* MgO4Sc2 [R3m]: DFT-PBEsol minimum optical phonon frequency ω_min at the Γ point (imaginary modes negative) 142.5 cm-1, one-third of the trace of the high-frequency dielectric tensor 4.078, average lattice thermal conductivity at 300 K 16.19 W m⁻¹ K⁻¹, lattice contribution to the thermal conductivity normal to the c axis at 300 K 17.27 W m⁻¹ K⁻¹, lattice contribution to the c-axis thermal conductivity at 300 K 14.04 W m⁻¹ K⁻¹, average κ_L at 300 K (isotopically pure) 16.27 W m⁻¹ K⁻¹
* AgAsSr2 [R-3m]: TPSSh volume per atom 34.7 Å^3/atom
* S2Se4Zr3 [P3m1]: hybrid DFT (HSE06) calculated E_gap 1.03 eV
* IrRhCuSi [F-43m]: PET-MAD-S 1.6 (machine-learned potential) (remark: without LO-TO splitting) top zone-centre optical mode 256 cm-1